DFT results

At the r²SCAN level, rhombohedral AuInO₂ (R-3m) shows a cell length a of 3.325 Å, a c-axis length of 18.58 Å, a crystallographic density D_x of 9.630 g/cm^3, a nearest-neighbor distance averaged over all atoms of 2.085 Å and an average nearest-neighbor distance around In (CN = 6) of 2.185 Å.